At the r2SCAN+rVV10 with HSE06 band edges level, a Zr3O (10-11) (R-3c)/RbErS2 (10-14) (R-3m) Schottky contact (remark: this method failed a lab check: a barrier's change between two metals on one substrate; 4f levels left out) shows a Schottky barrier height for electrons of 0.21 eV and a Schottky barrier height for holes of 2.95 eV.
At the r2SCAN+rVV10 with HSE06 band edges level, a PrB6 (111) (Pm-3m)/KMnF3 (111) (Pm-3m) Schottky contact (remark: this method failed a lab check: a barrier's change between two metals on one substrate; 4f levels left out) shows a Schottky barrier height for electrons of 3.12 eV and a Schottky barrier height for holes of 1.95 eV.
At the r2SCAN+rVV10 with HSE06 band edges level, La-terminated La2SiO5 (010) covered by Cu (111) shows a Schottky barrier height for electrons of 2.54 eV.
At the r2SCAN with HSE06 band edges level, an Ag contact on InGaP2 (001) (remark: this method failed a lab check: a barrier's change between two contacts on one III–V crystal; this method failed a lab check: a barrier's change between two nitrides or other such compounds on Si or Ge) shows a Schottky barrier height for electrons of 1.00 eV and a Schottky barrier height for holes of 0.74 eV.
According to r2SCAN+rVV10 with HSE06 band edges, YF3 (010) covered by TiAl (101) has a Schottky barrier height for electrons of 3.04 eV.
According to DFT-r2SCAN, Sb in place of Si at the interface of TiSi(001) on Si(111) (1.95×10¹⁴ per cm²) (remark: the Fermi level reaches a band edge; an idealized interface; this method failed its lab check) has an n-type Schottky barrier Φ_Bn of 0.01 eV and a hole Schottky barrier height of 0.76 eV.
According to r2SCAN with HSE06 band edges, TaNi2 on In2AsP(001) (remark: this method failed its lab check) has a Schottky barrier height for electrons of -0.06 eV and a Schottky barrier height for holes of 0.81 eV.
According to r2SCAN with HSE06 band edges, a HfGe2 contact on InGaP2 (001) (remark: this method failed a lab check: a barrier's change between two contacts on one III–V crystal; this method failed a lab check: a barrier's change between two nitrides or other such compounds on Si or Ge) has a Schottky barrier height for electrons of 0.95 eV and a Schottky barrier height for holes of 0.78 eV.
According to r2SCAN with HSE06 band edges, ScPd3 on ZnSe(110) (remark: this method failed its lab check) has a Schottky barrier height for electrons of 0.60 eV and a Schottky barrier height for holes of 1.69 eV.
At the r2SCAN with HSE06 band edges level, a Nb2Se contact on CdS (0001) (remark: this method failed its lab check) shows a Schottky barrier height for electrons of -0.21 eV and a Schottky barrier height for holes of 2.38 eV.
According to r2SCAN with HSE06 band edges, a ScRu contact on In2AsP (110) (remark: this method failed its lab check) has a Schottky barrier height for electrons of -0.15 eV and a Schottky barrier height for holes of 0.90 eV.
According to r2SCAN with hybrid band edges, a GaN channel with an a-Zn0.8Si0.2O0.87N0.22 dielectric (remark: a learned potential made the glass; this method failed a lab check: barrier for electrons) has a CBO (insulator minus the semiconductor) of 0.529 eV.